hafnium titanate in P2_1, no. 4
functional: LDA+U
calculated band gap: 2.97 eV
measured: HfTiO4 (orthorhombic, Pbcn): optical gap 3.42 eV (film, annealed, indirect allowed transition, XPS Hf:Ti 0.38:0.62, optical absorption)

Ga3P2N in Cmc2_1, no. 36
functional: DFT (PBEsol)
calculated band gap: 1.52 eV